isolated Nb adatom on Cu(111) at an A step (square microfacet) by transition-state theory on PBEsol with r2SCAN+rVV10's prefactor (remark: the same calculation in r2SCAN+rVV10 missed its lab check on barriers; the adatom is metastable, as it's lower once it enters or rearranges the surface) → Γ_edge per path for hops along the step foot at 25 °C 2.6e+07 s⁻¹, Γ_edge per path for hops along the step foot at 100 °C 2.6e+08 s⁻¹, Γ_edge per path for hops along the step foot at 250 °C 3.7e+09 s⁻¹, Γ_edge per path for hops along the step foot at 400 °C 1.6e+10 s⁻¹
hydroxylated monoclinic HfO2(001) surface (7.6 bridging OH/nm²), Hf atom (in C4H13HfN2O; bonded to 2 N and O, and to 3 O of the surface) of the adsorbed product of the step O-Hf(NMe2)3* + H2O → O-Hf(NMe2)2(OH)* + HNMe2 (earlier: Hf(NMe2)4 binds at O-H and loses NMe2 as HNMe2), at a coverage of 0.95/nm² by PBEsol ΔSCF on r2SCAN+rVV10 geometries (remark: its lab check passed, but had no case like this; the product may have lower forms; less sure for a transition metal in a compound) → ΔEB(Hf 4f7/2) relative to the substrate line -0.59 eV
reactant complex of the gas-phase protolysis TiCpCl3 + HCOOH → Ti(HCOO)Cl3 + CpH, in the singlet electronic state by ωB97X-D3(BJ) → H–C distance (bond formed in the reaction) 3.91 Å, MBO(H–C) for the bond formed during the reaction 0.00
Si(100)-(2×1), with one H on each dimer atom, C atom (in C5HCuF6O2; bonded to 3 F and C; one of 2 alike) of the adsorbed product of the step Si-H* + Cu(hfac)2 → Si-Cu(hfac)* + Hhfac, coverage 0.85 per nm² by r2SCAN ΔSCF on r2SCAN+rVV10 geometries (remark: not checked against measurements; the product may have lower forms) → C 1s core-level shift with respect to C bound to 4 H atoms in gaseous CH4 5.94 eV, ΔBE_initial(C 1s) vs. C bonded to 4 H in CH4(g) 7.45 eV, core-hole screening part of the C 1s CLS relative to C coordinated to 4 H in an isolated CH4 molecule -1.51 eV
substitutional Y_Hf in an a-HfO2/a-SiO2 stack between TiN(001) electrodes with an O excess of 1.7 nm⁻², 2.6 Å off the electrode's outermost plane at interface 1 (with a-HfO2), site: 1 N + 6 O, 8.6×10¹³ per cm² by r2SCAN meta-GGA (remark: one site in one model) → defect-to-electrode electron transfer (Bader charge analysis) -0.49, nearest-neighbor distance of the Y atom, to O 2.150 Å, net Bader charge of the Y atom 2.18 e
H3PO4-assisted aqueous Si–N bond hydrolysis at SiF2-NH in the cyclic silicon nitride cluster model SiF2NH(SiH2NH)3, 3 extra explicit H2O, [etchant] = 1 M, associative pathway by ωB97M-V/C-PCM//B3LYP-D4 (remark: this method missed its lab check; in ωB97M-V/SMD it lies below a neighboring minimum, so is no barrier from that side) → Gibbs energy at 25 °C of transition state 5 (2 hydrogen transfers) with respect to the infinitely separated reactants -10.2 kJ/mol, Gibbs energy of the sixth transition state relative to the separated reactants (3 H transfers, 25 °C) 20.0 kJ/mol
gas-phase protolytic ligand exchange between MoF5 and (CH3)3CNH2 forming Mo((CH3)3CNH)F4 and HF by transition-state theory with Eckart tunneling on PW6B95-D3(BJ)//ωB97X-D3(BJ) (remark: the same calculation in ωB97M-V missed its lab check on rates; overstated, as the saddle lies below the reactants) → log₁₀ of the rate coefficient in cm³ molecule⁻¹ s⁻¹ at 100 °C in the high-pressure limit -14.1, log₁₀ of the rate coefficient in cm³ molecule⁻¹ s⁻¹ at 200 °C in the high-pressure limit -14.4, log₁₀ of the rate coefficient in cm³ molecule⁻¹ s⁻¹ at 300 °C in the high-pressure limit -14.6, log₁₀ of the rate coefficient in cm³ molecule⁻¹ s⁻¹ at 400 °C in the high-pressure limit -14.7
gas-phase proton-transfer reaction ScCl2F + HF → ScClF2 + HCl by ωB97X-D3(BJ) → bond length r(Sc–Cl) (reactant 1, reacting bond) 2.28 Å, BO_Mayer(Sc–Cl) of the reacting bond in reactant 1 1.05, Sc partial charge in the first reactant (Hirshfeld scheme) 0.80 e, length of the hydrogen–fluorine bond that reacts in the second reactant 0.93 Å, Mayer bond order of the reacting H-F bond in the second reactant 0.97
reaction of adsorbed H2O with adsorbed iodine to form adsorbed HI and adsorbed OH on Al/Cu-terminated θ-CuAl2(101) by rev-vdW-DF2 (remark: not checked against measurements) → energy change of the surface reaction, each species adsorbed on its own 0.80 eV
the reaction HI* → H* + I* on Ru(0001) precovered with 2.5 acac per nm², 1.59 nm² cell, acac: acetylacetonate by harmonic transition-state theory on optB88-vdW//rev-vdW-DF2 (remark: the same calculation in rev-vdW-DF2 missed its lab check on clean surfaces' barriers; the layer rearranges into a higher form than its reference, and a lower one may exist; a lower path, on which other bonds change too, may exist; the saddle is mainly another motion than the bond's breaking) → log10 of the reverse rate coefficient in s⁻¹ per surface site at 300 °C, for unit coverages of the reacting species -11.9
hydrogen interstitial (H_i) in amorphous Sn-Zn oxide with Sn:Zn = 1:2, 154-atom supercell, sample 3, EF at the CBM, referenced to ½H2 by HISS (remark: a learned potential made the glass; not checked against measurements; includes a lasting rearrangement of the glass) → minimum E_form over sites (q = -1, hydroxyl next to 2 trapped electrons) -1.13 eV
β-Si3N4(0001) surface terminated with 6.0 NH2 and 6.0 NH per nm², band of the N-H stretch of hydrogen-bonded NH bonded to two Si (one mode per cell) at the reacting site after the step N-HfCl(NH2)2* + NH3 → N-Hf(NH2)3* + HCl (earlier: HfCl4 binds at N-H and loses Cl as HCl, then NH3 replaces the grafted group's Cl with NH2, releasing HCl (twice)), 1.5 nm² supercell by rev-vdW-DF2 (remark: not checked against measurements; the product may have lower forms) → infrared intensity I⊥ (per cell, field perpendicular to the surface plane) 14 km/mol
[Sn(C6H5O7)(OH)3]2- in aqueous media, octahedral, singlet, ligand bound by 1 alcohol O and 2 carboxyl O, protonated at carboxyl O; ligand, in any protonation state: citrate by ωB97M-V/SMD//B3LYP-D4 with no outer waters → IAO partial charge of Sn 1.93 e, IAO charge on the 2-hydroxypropane-1,2,3-tricarboxylate ligand -2.15 e, mean q_IAO per OH ligand -0.59 e, intrinsic atomic orbital (IAO) charge of the most positive hydrogen 0.386 e
Ti5Si3 (P63/mcm, No. 193), Cl_i migration by r2SCAN meta-GGA (remark: not checked against measurements) → [001] migration barrier ΔE_mig without zero-point vibrational energy (ZPVE) 2.97 eV, ZPE-corrected diffusion barrier along [001] 2.97 eV
dissociation of adsorbed SiH2I2 into adsorbed SiH2I and adsorbed I on the Si-terminated (011) surface of IrSi (b < a < c setting) precovered with 5.1 F per nm², 1.57 nm² surface supercell by RPBE//rev-vdW-DF2 (remark: not checked against measurements; it may split as it lands; a bond is so stretched that an adsorbate may be little more than its pieces; an adsorbed state may be short-lived) → energy change of the surface reaction, each species adsorbed on its own -1.57 eV
anatase cell of 32 TiO2 units in which aluminum replaces 2 of the titanium atoms and 1 oxygen atom is missing, most stable configuration found, cell and ions fully relaxed, C2/m symmetry, ideal anatase axes (a ≤ b), single-domain response at fixed strain, T = 0 K by DFT-LDA (remark: the same calculation in r2SCAN+rVV10 missed its lab check) → mean zero-frequency dielectric permittivity ε(0) 38.5, static dielectric constant along a 42.4, b-axis static dielectric constant 48.2, static dielectric tensor component εcc 25.0
B1 MgO, titanium-for-magnesium substitution paired with the magnesium vacancy (Ti_Mg–V_Mg), charge -1, spin 1/2, about Cs symmetry, nucleus: Ti with 6 O at 1.95 to 2.17 Å, part of the defect and with the most spin by r2SCAN on HSE06 geometries (remark: not checked against measurements) → CQ(⁴⁷Ti) 32.2 MHz
clean GaAs(110) surface with an adsorbed Bi_5 cluster, lowest-energy structure lying parallel to the surface by r2SCAN+rVV10 (remark: the flat form isn't level) → min. d(Bi–Bi), intracluster 2.98 Å, minimum distance to surface Ga atoms 2.71 Å, net atomic charge summed over the cluster, Bader method 0.44 e, cluster net spin magnetic moment from Hirshfeld analysis 0.6 μB, cluster–support adhesion energy, E_adh (gas-phase cluster fixed in the adsorbed geometry as reference, positive for binding) 5.98 eV
InGaZnO4 (amorphous, surface OH: 6.9 nm⁻²), band of the bend of OH bonded to Ga (the lower in wavenumber of 2 such; one mode per cell) at the reacting site before the step O-H* + WF6 → O-WF5* + HF, 1.2 nm² supercell by r2SCAN+rVV10 (remark: not checked against measurements; one small patch, and a learned potential made the glass) → infrared intensity I⊥ (per cell, field perpendicular to the surface plane) 25 km/mol
reaction AlH3(N(CH3)3)* → AlH2(N(CH3)3)* + H* on Al/Rh-terminated RhAl(110) precovered with 11.9 F per nm², 1.01 nm² surface supercell by harmonic transition-state theory on r2SCAN+rVV10//rev-vdW-DF2 (remark: the same calculation in rev-vdW-DF2 missed its lab check on clean surfaces' barriers; the surface itself rearranges; the layer rearranges into a lower form than its reference; an adsorbed state may be short-lived; it may split as it lands; the layer has a lower arrangement that the search missed; the saddle has no imaginary mode on a rigid slab; counts from the reactant's rearranged layer; may include a further rebuilding of the surface; the saddle is mainly another motion than the bond's breaking; may be too fast, as any rise to the separated fragments isn't counted) → log₁₀ of the forward rate constant kf (s⁻¹) at 200 °C 9.8, log₁₀ of the forward rate constant kf (s⁻¹) at 300 °C 10.2, log₁₀ of the forward rate constant kf (s⁻¹) at 400 °C 10.5
gaseous Nb(O)H(OiPr)2, name: hydridodiisopropoxooxoniobium by binary-encounter-Bethe (BEB) theory on Hartree-Fock orbitals with an ωB97M-V threshold (remark: not checked against measurements) → k_ion (Maxwellian electrons, kBT = 2 eV) 2.4e-16 m³/s, k_ion (Maxwellian electrons, kBT = 3 eV) 2.6e-15 m³/s, k_ion (Maxwellian electrons, kBT = 5 eV) 2.2e-14 m³/s, k_ion (Maxwellian electrons, kBT = 10 eV) 1.4e-13 m³/s
a-In–Ga–Zn–O with cation ratio In:Ga:Zn = 10:1:1, Zn atom (bonded to 4 O; 2.83 Å from the defect) at an O vacancy with one H 2.7 Å away (charge -1; as H on metal; the missing O was bonded to 3 In; the metals nearest to the vacant site are Ga at 1.6 Å, In at 2.1 Å, In at 2.1 Å, In at 2.2 Å and In at 3.9 Å) by r2SCAN meta-GGA (remark: such values missed their lab check; a learned potential made the glass; it may ionize in a larger cell; metals trap two of the electrons, and in HSE06 such forms are almost never as stable as charge +1) → zinc-67 quadrupolar coupling C_Q 22.5 MHz, asymmetry parameter η of the electric field gradient tensor 0.20
clean rutile SnO2(110), ordered monolayer of the phosphonic acid C7H9O3P (R-PO(OH)2 → RPO3H* + H*, R = benzyl, H* on a surface anion), 2.33 molecules/nm², 1 per cell by rev-vdW-DF2 (remark: this kind of calculation missed its lab check; sensitive to the slab's thickness; protons moved, so the layer isn't quite the equation's product) → SAM thickness (uncoated surface's top atom to molecules' top atom, H atoms excluded) 5.0 Å
wurtzite AlN, lithium-for-aluminum substitution paired with a zinc-for-aluminum substitution (Li_Al–Zn_Al), charge -1, spin 1, about Cs symmetry, nucleus: N with 2 Al at 1.86 Å, 1 Zn at 1.98 Å and 1 Li at 2.15 Å, 3.49 Å from the atom with the most spin by HSE06 hybrid DFT → principal component of A(¹⁴N) with the smallest absolute value -5.97 MHz, ¹⁴N principal hyperfine coupling constant (middle by magnitude) -7.41 MHz, ¹⁴N hyperfine A-tensor eigenvalue with the largest absolute value 44.1 MHz, core contribution to A_iso(¹⁴N) -17.3 MHz